First-principles data

rev-vdW-DF2 predicts that adsorbed CH3CCH3 on N/Ti-terminated TiN(100) (remark: this method missed its lab check) has a formation energy (against CH4(g) and H2(g)) of 2.95 eV.
optB88-vdW//r2SCAN+rVV10 gives HfI4 adsorbed on bare Mo(110) surface (1.12 nm² cell) (remark: not checked against measurements) a molecular adsorption energy (negative if bound) of -4.99 eV.
r2SCAN gives Si:Ga (Fd-3m, [Ga] = 3.9×10²⁰ cm⁻³, 0.781% of Si sites) (periodic array of neutral dopants, at the undoped r2SCAN lattice, no spin-orbit coupling) (remark: not checked against measurements) a Fermi level below the valence band edge of 0.161 eV and a Fermi level below the conduction band edge of 0.885 eV.
r2SCAN ΔSCF on r2SCAN+rVV10 geometries predicts that a surface Hf atom (bonded to 6 O, and to N of the adsorbate; 1.6 Å below the adsorbate-free surface's top heavy atom) beside intact adsorbed pyridine on hydroxylated monoclinic HfO2(-111), with 2.3 terminal OH and 2.3 bridging OH per nm² (coverage 0.76 per nm²) (remark: its lab check passed, but had no case like this; its calibration, in a metal, may not carry over; less sure for a transition metal in a compound) has a core-level Hf 4f7/2 binding energy (from the vacuum level of the adsorbate-free surface, calibrated to one measured line) of 21.53 eV.
r2SCAN+rVV10 gives an unsupported 8-cation-layer (110) slab cleaved from ferroelectric o-ZrO2 (Pca21) (polar axis c, with 3 HCl taken up on each face per 37 Å² cell) (remark: not checked against measurements) a change from the bulk in the spacing between cation layers 1 and 2 (counted from the surface, mean of both faces) of 7.0 %, a change from the bulk in the spacing between cation layers 2 and 3 (counted from the surface, mean of both faces) of -3.2 %, a change from the bulk in the spacing between cation layers 3 and 4 (counted from the surface, mean of both faces) of 3.7 % and a change from the bulk in the spacing between cation layers 4 and 5 (counted from the surface, mean of both faces) of -1.6 %.
CCSD(T) with measured sublimation enthalpies and rev-vdW-DF2's formation energy of the solid gives the reaction NiCp2(g) + 4 SiH3Cl(g) → NiSi2(s) + 2 CpH(g) + 2 SiCl2(g) + 5 H2(g) a reaction enthalpy at 298 K of 1.20 eV.
r2SCAN+rVV10 gives a free-standing GeO2(101) thin film (rutile, P42/mnm, 6 cation layers) (2×1 cell, with 1 NH3 taken up on each face per 46 Å² cell) (remark: not checked against measurements) a mean cation Bader charge in cation layer 1 (counted from the surface, mean of both faces) of 2.47 e, a mean cation Bader charge in cation layer 2 (counted from the surface, mean of both faces) of 2.59 e and a mean cation Bader charge in cation layer 3 (counted from the surface, mean of both faces) of 2.59 e.
rev-vdW-DF2//PBE0-D3(BJ) predicts that the gas-phase reaction CH2CHOH → C2H2 + H2O (remark: the same calculation in ωB97M-V missed its lab check on main-group barriers) has an activation enthalpy at 298 K (one step) of 308.9 kJ/mol.
transition-state theory on r2SCAN+rVV10 gives MoO2Cl2 adsorbed on a full inhibitor layer of pinacolborane (bound by HBpin + H* → BC6H12O2* + H2; 2.8 per nm²), less one molecule per cell, on amorphous SiO2 with 4.1 OH per nm² (1.45 nm² cell, gas at 10 Pa) (remark: not checked against measurements; one patch of a glass that a learned potential made; the slab has a lower form; with estimated vibrations) a log10 of the equilibrium fractional coverage by the intact molecule, ignoring reactions (400 °C) of -8.6.
HSE06 + Boltzmann transport with a constant mean free path gives B2 LuHg (r2SCAN structure) (remark: the same calculation in r2SCAN missed its lab check) an ordinary weak-field Hall coefficient at 295 K (negative if electron-like) of 1.01 ×10⁻¹⁰ m³/C.
HSE06 on r2SCAN geometries gives an O atom (neighbours Ga at 1.86 Å (which has 3 O), Zn at 1.98 Å (4 O), Zn at 2.19 Å (4 O), In at 2.19 Å (5 O); 2.81 Å from the defect) at an O vacancy (charge +1; the missing O was bonded to 1 In, 1 Ga and 2 Zn; nearest metals Ga at 1.7 Å, Zn at 1.8 Å, Zn at 2.0 Å, In at 2.6 Å and Zn at 3.3 Å) in amorphous In-Ga-Zn-O (In:Ga:Zn = 5:1:6) (remark: not checked against measurements; a learned potential made the glass; this form is never the stable one in HSE06) an isotropic ¹⁷O hyperfine coupling of -26.4 MHz, a principal ¹⁷O hyperfine value (smallest in size) of -16.8 MHz, a principal ¹⁷O hyperfine value (middle in size) of -17.1 MHz and a principal ¹⁷O hyperfine value (largest in size) of -45.2 MHz.
rev-vdW-DF2 predicts that two-layer PtS2 with antiparallel alignment and atomic planes ordered AbC AcB from bottom to top (under a vertical pressure of 2 GPa, sites lettered from the bottom, anions in capitals) (remark: not checked against measurements) has an electrostatic potential step (vacuum above minus below) of 137.0 mV, an interlayer shear mode of rigid layers of 25.9 cm-1, an interlayer breathing mode of rigid layers of 41.9 cm-1 and a mean electrostatic potential at the upper layer's atoms minus the lower's of 125.9 mV.
HSE06 on r2SCAN+rVV10 geometries predicts that gallium-doped wurtzite Al0.75Sc0.25N (8.33% of cation sites) (stress-free, one quasi-random Al32Sc12Ga4N48 cell) (remark: this method missed its lab check) has a calculated band gap (counting any defect levels) of 4.82 eV.
HSE06 predicts that the Ti_Si defect in GeSi3 [P-4m2] (an ordered alloy, on the 2g site with 2 Si + 2 Ge neighbours at a mean 2.38 Å) has a distance from the Ti atom to its nearest neighbour, Si (charge 0) of 2.50 Å, a displacement of the Ti atom from the lattice site (charge 0) of 0.03 Å, a distance from the Ti atom to its nearest neighbour, Ge (charge -1) of 2.51 Å and a displacement of the Ti atom from the lattice site (charge -1) of 0.03 Å.
rev-vdW-DF2 on r2SCAN+rVV10 geometries gives the reaction Si-C + HF → Si-F + H-C of one molecule with one Si-C bond in a-SiC:H (42 at.% H, Si40C44H60) (at one 1.9 Å bond picked for a low transition state, with the attacked Si bonded to 4 C, and the leaving C to 4 Si at angles of 86°, 121° and 122° to the bond) (remark: not checked against measurements; the glass is a bond-switching model) an energy of the molecule beside the bond before it reacts (relative to the free gas and the empty glass) of -0.35 eV.
ωB97X-D3(BJ) gives gaseous In(NHMe)⁺ (doublet, cation of: (methylamido)indium) a zero-point energy of 1.387 eV, a lowest harmonic wavenumber of 108 cm-1 and a highest harmonic wavenumber of 3476 cm-1.
HSE06-D3(BJ)//r2SCAN+rVV10 predicts that the reaction PH3 → PH2* + H* on Ge(100) (2×1) reconstructed surface with every dimer atom capped by one H (1.28 nm² cell) (remark: r2SCAN+rVV10 missed its lab check on barriers) has an activation barrier (from the adsorbed state) of 1.38 eV and a transition-state energy (relative to the separated reactants) of 1.05 eV.
HSE06 on r2SCAN geometries predicts that the I1 stacking fault on (0001) in CdS [P63mc] (under 2% tensile biaxial strain in the plane) has a step in an electron's potential energy across the fault (going towards the cation face) of -0.066 eV.
LAK on r2SCAN geometries gives an In atom (neighbours O at 2.06, 2.11, 2.15, 2.17 and 2.29 Å; nearest metal Ga at 3.15 Å; 2.58 Å from the defect) at an O vacancy (charge +1; the missing O was bonded to 1 In and 2 Ga; nearest metals Ga at 1.5 Å, Ga at 2.5 Å, In at 2.6 Å, In at 3.4 Å and Ga at 3.6 Å) in amorphous In-Ga-O with In:Ga = 1:5 (remark: a learned potential made the glass; this form is never the stable one in HSE06) a net s spin on the atom (in its PAW sphere) of 0.003 electrons, a net p spin on the atom (in its PAW sphere) of 0.001 electrons and a net d spin on the atom (in its PAW sphere) of 0.002 electrons.
r2SCAN + Landauer transport gives the Ru(0001)/H/Ru(0001) sandwich (hcp Ru, 7 H atoms per nm²) (listed from the bottom up, close-packed rows parallel) (remark: this method missed its lab check on sharp joins of pure metals; an idealized interface) a specific resistance of 0.0736 fΩ m², a mean electron reflection probability of 11.0 % and a Landauer conductance per area of 1.496 ×10¹⁵ S/m².
optB88-vdW//rev-vdW-DF2 gives Mo((CH3)3CNH)N adsorbed on Mo/N-terminated β-Mo2N(001) (remark: the same calculation in rev-vdW-DF2 missed its lab check) a formation energy (against Mo(s), CH4(g), NH3(g) and H2(g)) of 1.74 eV.
optB88-vdW//rev-vdW-DF2 predicts that RhCl adsorbed on Rh(211) precovered with 5.6 CO per nm² (1.07 nm² cell) (remark: the same calculation in rev-vdW-DF2 missed its lab check on clean surfaces) has a formation energy (against Rh(s), HCl(g) and H2(g)) of -0.80 eV and a change in adsorption energy from the clean surface (positive if weaker) of 0.39 eV.
PBEsol ΔSCF on r2SCAN+rVV10 geometries gives a surface Zn atom (bonded to 3 O, and to C of the adsorbate; 1.6 Å below the adsorbate-free surface's top heavy atom) beside intact adsorbed InEt3 on bare a-InGaZnO4 (coverage 0.86 per nm²) (remark: its lab check passed, but had no case like this; one small patch, and a learned potential made the glass; at best metastable, as a reacted form is lower) a core-level Zn 2p3/2 binding-energy shift (relative to the substrate's own line) of 0.15 eV.
r2SCAN-D4//ωB97X-D3(BJ) gives the DEA reaction of an isolated Ni(OH) molecule yielding Ni⁻ and neutral OH (remark: not checked against measurements; the double hybrid and the other functionals disagree) a thermochemical threshold energy at 0 K of 2.44 eV.